First-principles data

Compound	Symmetry	System	Method	Computed band gap [eV]	lab value
Sc4O	Cmce	(110) surface, 8.4 Å film	PBEsol	0.00	-
gallium selenide (GaSe)	Cm, monoclinic	-	r²SCAN+D3(BJ)-ATM	1.47	GaSe (phase not stated): band gap 2.02 eV (298 K)
Ca3Ga2O6	I4/mmm, tetragonal	(1 0 1) face, film 11.1 angstroms in thickness	HSE12	3.86	-
Ag3Mg	-	slab cut parallel to the (0001) plane, approximately 7 Å thick, with Cd on the outermost Ag sites	HISS	0.00	-
AgCsS3Te	P2_1/c, monoclinic	(0 0 1) face, film 4.1 angstroms in thickness	HSE06	1.39	bulk AgCsS3Te (β-KAgTeS3 type): band gap 2.4 eV
Co2NiCu	I-4m2	-	HSE06	0.00	-
wurtzite aluminum arsenide	P6_3mc, hexagonal	-	HSE06	2.39	AlAs (sphalerite, F-43m): band gap 2.23 eV (298 K)
TiNiSb	F-43m	(110) surface, 6.2 Å film	HISS	0.00	-
KLi2SbSe4	I-42m, tetragonal	(1 0 0) face, film 10.5 angstroms in thickness	HSE06	2.53	-
Sr2Bi3	Immm	-	HSE12s	0.00	-
CLa2NNi4Sb2	C2/m, monoclinic	-	HSE03	0.00	-
Sn2SrZn	P2_1/m, monoclinic	(0 1 0) face, film 6.8 angstroms in thickness	HSE06	0.00	-